Simulation summary

Q: What does r²SCAN give for the (Mg_{Si} + Si_{N}) complex in β-trisilicon tetranitride (net charge +3, at the N lattice position having 3 Si atoms 1.73 to 1.74 Å away) (remark: such values missed their lab check)?
A: The N 1s BE shift vs. defect-free bulk in the initial-state approximation (single atom 3.1 Å from the defect centre, higher-valued of 2 environments at this distance) is 2.13 eV, the initial-state N 1s core-level binding energy shift relative to the pristine crystal for an atom 3.2 Å from the defect center is 1.89 eV, the initial-state N 1s core-level binding energy shift relative to the pristine crystal for an atom 3.4 Å from the defect center is 1.73 eV, the initial-state N 1s core-level binding-energy shift relative to the perfect crystal, averaged over 2 atoms 3.6 Å from the defect center is 1.29 eV and the initial-state N 1s core-level binding energy shift relative to the pristine crystal for an atom 4.5 Å from the defect center is 3.01 eV.

Task: estimate the r²SCAN result for the (Ti_{Al} + Zn_{Al}) complex in AlN (aluminium nitride) (in the q = 0 charge state) (remark: such values missed their lab check).
Answer: initial-state N 1s core-level binding energy shift relative to the pristine crystal for an atom 1.2 Å from the defect center 0.41 eV, initial-state N 1s core-level binding energy shift relative to the pristine crystal for an atom 2.1 Å from the defect center 0.45 eV, initial-state N 1s core-level binding-energy shift relative to the perfect crystal, averaged over 2 atoms 2.5 Å from the defect center -0.43 eV, initial-state N 1s core-level binding-energy shift relative to the perfect crystal, averaged over 2 atoms 3.1 Å from the defect center 0.56 eV, initial-state N 1s core-level binding energy shift relative to the pristine crystal for an atom 3.4 Å from the defect center -0.38 eV and initial-state N 1s core-level binding energy shift relative to the pristine crystal for an atom 4.4 Å from the defect center 0.29 eV

Task: estimate the r²SCAN result for the (Li_{Ga} + F_{i}) complex in GaN (gallium mononitride) (in the q = -1 charge state) (remark: such values missed their lab check).
Answer: initial-state N 1s core-level binding energy shift relative to the pristine crystal for an atom 2.0 Å from the defect center -1.69 eV, initial-state N 1s core-level binding-energy shift relative to the perfect crystal, averaged over 2 atoms 2.2 Å from the defect center -1.58 eV, initial-state N 1s core-level binding energy shift relative to the pristine crystal for an atom 2.3 Å from the defect center 1.73 eV, initial-state N 1s core-level binding energy shift relative to the pristine crystal for an atom 3.4 Å from the defect center -0.41 eV and initial-state N 1s core-level binding energy shift relative to the pristine crystal for an atom 3.5 Å from the defect center -0.20 eV